Calculated properties

crystal & space group & case & theory & remark & surface energy [J/m²] \\
\hline
(110)-oriented RuIrCuAl surface & P4mm & thickness t = 6.1 Å & vdW-DF3-opt1 & doubtful: it includes the strain energy of another functional's geometry & 2.36 \\
(10$\bar{1}$1)-oriented CoNi$_2$Al$_2$ surface & R$\bar{3}$m & thickness t = 9.1 Å & r2SCAN+rVV10 & doubtful: it includes the strain energy of another functional's geometry & 2.05 \\
(010)-oriented Si$_3$CSn$_2$ surface & Cm & thickness t = 3.8 Å & optB88-vdW & doubtful: it includes the strain energy of another functional's geometry & 0.83 \\
(100)-oriented TlFeSe$_2$ surface & C2/m & thickness t = 10.3 Å & hybrid DFT (HSE06) & not the ground state; doubtful: it includes the strain energy of another functional's geometry & 0.08 \\
(001)-oriented YBiO$_4$ surface & P2/c & thickness t = 5.4 Å & DFT-PBEsol & - & 1.06 \\
(100)-oriented Ru$_6$Pt surface & C2/m & thickness t = 4.4 Å & DFT (r2SCAN) & doubtful: it includes the strain energy of another functional's geometry & 2.74 \\
CaIr4Si2 & P42/mnm & (001) surface, 9.6 Å film & MS-B86bl & doubtful: it includes the strain energy of another functional's geometry & 2.30 \\
CaPtH4 & Immm & (110) surface, 12.0 Å film & TM & doubtful: it includes the strain energy of another functional's geometry & 0.47 \\
(101)-oriented Y$_3$Ag$_2$In surface & P4/mmm & thickness t = 6.8 Å & DFT (LDA) & doubtful: it includes the strain energy of another functional's geometry & 1.39 \\
HgZnSSe & Pm & (010) surface, 10.1 Å film & DFT (LDA) & doubtful: it includes the strain energy of another functional's geometry & 0.40 \\
(11$\bar{2}$0)-oriented AuAg surface & P$\bar{6}$m2 & thickness t = 4.3 Å & DFT (r2SCAN) & - & 1.05 \\
RaF2 & Fm-3m & (311) surface, 9.5 Å film & hybrid DFT (HSE06) & - & 0.64 \\
Hf3TiIn & Cmcm & (010) surface, 11.3 Å film & DFT-PBEsol & - & 1.53 \\
KCaBr3 & R-3 & (10-11) surface, 12.5 Å film & WC & doubtful: it includes the strain energy of another functional's geometry & 0.25 \\
(100)-oriented Hf$_2$Zr$_3$Rh$_3$ surface & Immm & thickness t = 5.1 Å & DFT-PBEsol & - & 2.30 \\
(11$\bar{2}$0)-oriented Cd$_4$HgSTe$_4$ surface & R3m & thickness t = 9.0 Å & Stillinger-Weber (force field) & - & 0.56 \\
(110)-oriented Ti$_2$CrCo surface & Fm$\bar{3}$m & thickness t = 6.3 Å & vdW-DF-C09 & doubtful: it includes the strain energy of another functional's geometry & 2.87 \\
Pb3Sn2S4Se & I4mm & (100) surface, 6.2 Å film & DFT-PBEsol & - & 0.49 \\
Ba2Mn3As2O2 & I4/mmm & (100) surface, 3.9 Å film & MACE-MPA-0 (machine-learned potential) & not the ground state & 0.48 \\
(11$\bar{2}$0)-oriented YHf$_2$N$_3$ surface & P$\bar{3}$m1 & thickness t = 9.7 Å & DFT-PBEsol & - & 2.80 \\
(11$\bar{2}$0)-oriented BaIrNiCu surface & R3m & thickness t = 4.2 Å & MACE-MPA-0 (machine-learned potential) & - & 1.06 \\
(10$\bar{1}$0)-oriented ZrIrP surface & P$\bar{6}$2m & thickness t = 5.5 Å & PET-MAD-S 1.6 (machine-learned potential) & - & 2.34 \\
(110)-oriented HfCu$_2$In surface & Fm$\bar{3}$m & thickness t = 4.5 Å & BEEF-vdW & doubtful: it includes the strain energy of another functional's geometry & 1.25 \\
(010)-oriented Ba$_3$LaO$_4$ surface & C2/m & thickness t = 3.8 Å & hybrid DFT (HSE06) & doubtful: it includes the strain energy of another functional's geometry & 0.39 \\